Formula, Space group, System, Theory, Remark, Result, experimental value
trigonal Pt₂Hf₇N₆, P3̄m1, -, DFT-r2SCAN, -, density 14.81 g/cm^3; atomisation energy per atom 7.28 eV per atom; density of states at the Fermi energy 0.36 per eV per atom, -
monoclinic CaNdNiTaO₆, Pc, -, r²SCAN+U, -, formation energy -3.09 eV per atom, -
rhombohedral Ga₂TeSe, R3m, -, DFT-r2SCAN, -, average volume per atom 28.7 Å3/atom, -
rhombohedral Ni₂SeS(101̄0) surface, R3m, -, DFT-r2SCAN, -, surface energy γ 0.64 J/m^2, -
tetragonal BaNb₂O₃, I4/mmm, -, DFT-r2SCAN, -, magnetic moment 0.00 μB/atom, -
tetragonal NiAg₆Al₂, I4/mmm, -, DFT-r2SCAN, -, theoretical electronic band gap 0.00 eV, -
cubic LiSr₄B₃N₆, Im3̄m, -, "r²SCAN+U, at the ground state's structure", -, estimated E_C − E_5d(Ce³⁺) 0.06 eV, -
Na5SbO5, C2/c, -, DFT-r2SCAN, -, formation energy -1.71 eV per atom, -
monoclinic ZnIn₄Al₂SiP₈(010) surface, P2, -, r²SCAN+rVV10, may be polar, surface energy γ 1.15 J/m^2, -
tetragonal La₄CuSb₄, I4̄2m, -, "r²SCAN, harmonic", -, "r2SCAN-calculated lowest optical vibrational frequency at Γ (minus sign for imaginary modes) 67 cm^-1; maximum Γ-point phonon frequency ω_max (r²SCAN, no non-analytic term correction) 161 cm^-1; r2SCAN minimum phonon frequency ω_min over cell-doubling modes (< 0 if imaginary) 38 cm^-1; largest-magnitude imaginary frequency in the r2SCAN phonon spectrum (shown as negative, 0 if none) 0 cm^-1; highest phonon frequency calculated with r2SCAN 163 cm^-1; mean phonon wavenumber at the r²SCAN level 107 cm^-1", -
orthorhombic Gd₂LuTiO₅N, Cmc2₁, -, DFT-r2SCAN, the magnetic order is undecided, largest atom-resolved magnetic moment 6.83 Bohr magnetons; μ_0M_s 0.00 T; energetic preference for ferromagnetism over the lowest-lying alternative ordering -0.8 meV per magnetic atom, -
rhombohedral YPaO₄, R3̄m, -, DFT-r2SCAN, -, density 8.17 g/cm^3; energy above the lowest-energy combination of other phases 6 meV/atom; atomisation energy per atom 7.63 eV per atom, -
cubic Tl₃AsTe₃, P2₁3, -, r²SCAN+rVV10, -, bulk modulus K 22 GPa, -
Nb2Mn2Co4Sb3As, C2, -, DFT-r2SCAN, -, formation energy -0.31 eV per atom, -
hexagonal HfTiPbN, P6̄m2, -, DFT-r2SCAN, -, formation energy -0.97 eV per atom, -
GaAl12, R-3m, -, DFT-r2SCAN, -, formation energy 0.01 eV per atom, -
cubic Sn₂Ta₂O₇, Fd3̄m, -, DFT-r2SCAN, -, formation energy -2.36 eV per atom, -
orthorhombic La₂Ir₃Al₉(010) surface, Cmcm, -, DFT-r2SCAN, -, E_vac − E_F 3.24 eV, -
monoclinic niobium dioxide, P2₁/c, -, G0W0 with spin-orbit coupling, -, theoretical electronic band gap 0.90 eV, NbO2 (I41/a): band gap 0.88 eV
cubic barium peroxide(201) surface, Pa3̄, -, r²SCAN+rVV10, perhaps lowered by a distortion, surface energy γ 0.41 J/m^2, -
orthorhombic ZnMoTeO₆, P2₁2₁2, -, r²SCAN+rVV10, -, density 5.52 g/cm^3; energy above the lowest-energy combination of other phases 13 meV/atom; atomisation energy per atom 4.74 eV per atom, "density 5.3 g/cm³ (orthorhombic, directly measured, not from cell)"
orthorhombic scandium chromite, Pnma, -, DFT-HSE06, -, theoretical electronic band gap 4.34 eV, -
monoclinic MgZrS₃, C2/m, -, r²SCAN+rVV10, -, theoretical electronic band gap 1.47 eV, -
rhombohedral Rb₄CaF₆, R3̄c, -, r²SCAN+rVV10, -, magnetic moment 0.00 μB/atom, -
triclinic Cu₁₂Ga₅Al₇S₂₄, P1, -, "the study of doping limits (r²SCAN, against HSE06's band edges)", -, "lowest Fermi level attainable by p-type doping, referenced to the VBM -0.20 eV; n-type doping limit below the conduction band minimum 1.15 eV", -
triclinic KBiO(SO₄), P1̄, -, DFT-r2SCAN, -, magnetic moment 0.00 μB/atom, -
Ru3GaGe2, Cmmm, "(131) surface, sites: 2", the study of adsorption in the RPA (on RPBE's orbitals and structures), -, RPA energy of CO bound to a single surface atom minus that at its lowest-energy other site -0.62 eV, -
orthorhombic YPbGe, Cmcm, -, DFT-r2SCAN, -, average volume per atom 25.2 Å3/atom, -
monoclinic Ti₂Cr₂ZnSi₇, C2/c, -, DFT-r2SCAN, -, formation energy -0.25 eV per atom, -
cubic La₄Rh₃(211) surface, I4̄3d, -, r²SCAN+rVV10, -, surface energy γ 1.10 J/m^2, -
rhombohedral NaLiSiB₃, R3̄m, -, DFT-HSE06, -, theoretical direct gap E_g^dir 1.75 eV, -
cubic Sn₂(BF₄)F₃, P2₁3, -, r²SCAN+rVV10, -, formation energy -2.71 eV per atom, -